First-principles data

compound  symmetry  system  theory  electronic DOS in a window of about ±0.2 eV centered on the Fermi energy [states/eV per atom]
TaSn2  P6422, No. 181  (0001) surface, 12.3 Å thick layer  r2SCAN+SOC  0.711